Simulation summary

With DFT-r2SCAN, we obtain for V3CrRu4 intermetallic (space group #47) a λ at the reflectance dip of 730 nm and a R at the reflectance dip of 59 %. With DFT-r2SCAN, we obtain for TaPdPtCu intermetallic (space group #119) a λ at the reflectance dip of 650 nm and a R at the reflectance dip of 49 %.